Computed values

*N<sub>2</sub>O → *NO + *N over Ir(111) / r2SCAN+rVV10//rev-vdW-DF2 (remark: not checked against measurements) / reaction energy for separately adsorbed reactants and products: -1.42 eV
the reaction SiH4* → SiH3* + H* on Mo(110) precovered with 10.7 O per nm², 1.12 nm² cell / r2SCAN+rVV10//rev-vdW-DF2 (remark: not checked against measurements; an adsorbed state may be short-lived; it may split as it lands; the layer rearranges into a lower form than its reference; the layer rearranges into a higher form than its reference, and a lower one may exist; the layer has a lower arrangement that the search missed) / reaction energy for separately adsorbed reactants and products: -1.21 eV
Si(100)-(2×1), with one Cl on each dimer atom, etch step (*Si)SiCl3 + HCl(g) → *SiH + SiCl4(g) (HCl breaking the last Si-Si back bond; once the site has reacted with 2 Cl2; Ge in place of one of the site's Si neighbours), 1.18 nm² cell / rev-vdW-DF2//r2SCAN+rVV10 (remark: not checked against measurements; includes the strain of a crowded layer; other bonds change too) / ΔE (separated reactants → separated products): -2.70 eV / reaction energy from the separated reactants to the adsorbed products, before desorption: -3.01 eV / reaction energy of the product desorption step: 0.31 eV
amorphous SiO2 with 4.1 OH per nm², reaction [CH2O3S]H* + RuO4 → [CH2O3S]ORuO2(OH)* at a full inhibitor layer of methanesulfonic acid (bound by MeSO3H + OH* → CH3SO3* + H2O; 3.4 per nm²), less one molecule per cell,, 1.45 nm² cell / r2SCAN+rVV10 (remark: not checked against measurements; one patch of a glass that a learned potential made; the slab has a lower form) / energy of the adsorbed products relative to the separated reactants: -0.83 eV